- CoAg in No. 166, external pressure of 6 GPa: HSE06 hybrid DFT near-Fermi-level density of states (DOS, window half-width ≈ 0.2 eV) 0.448 states/eV per atom, DOS spin polarization near EF -53.07 %, highest spin moment of any atom 2.181 Bohr magnetons
- RuPtCuAl in No. 216: DFT (PBEsol) density ρ 11.74 g cm⁻³, average nearest-neighbour interatomic distance 2.609 Å, unit-cell edge length a 6.026 Å, average distance from the Cu site to its 8 nearest neighbors 2.609 Å
- Ca2PdCuP2 in P-6m2, -1% biaxial strain in the (0001) plane: DFT (PBEsol) near-Fermi-level density of states (DOS, window half-width ≈ 0.2 eV) 0.208 states/eV per atom, strain-induced change in total energy 3.181 meV atom⁻¹, mean in-plane stress (negative in compression) -2.683 GPa
- Co3AlNi4 in No. 10: PET-OMat-S (machine-learned potential) bulk modulus 179 GPa